First-principles data

Calculations on F⁻-assisted hydrolysis of the Si–N bond in the silicon nitride cluster model Si(NH2)3-N(SiH3)2 in aqueous solution (3 additional explicit water molecules, 1 M etchant, associative mechanism) with ωB97M-V/C-PCM//B3LYP-D4 (remark: this method missed its lab check; ωB97M-V's Si-N barriers are far below those from measured etch rates) yield a Δ‡G at 25 °C (greatest increase from the reactants or any preceding local minimum) of 103.6 kJ/mol and a log10 of the Eyring rate constant per bond (s⁻¹) at 25 °C and 1 M etchant of -5.4.